Computed values

ZrHfCTe in No. 186, neutral Te vacancy defect, supercell of 32 atoms | DFT-r2SCAN | density of states within about 0.4 eV of the Fermi level 0.307 states/eV per atom
WTa5CN5 in No. 6 | HISS | density of states within about 0.4 eV of the Fermi level 0.094 states/eV per atom
La5Pd2Ga in Fmmm | DFT-r2SCAN | density of states within about 0.4 eV of the Fermi level 1.036 states/eV per atom
NiCoWTi in No. 47 | optPBE-vdW | density of states within about 0.4 eV of the Fermi level 1.068 states/eV per atom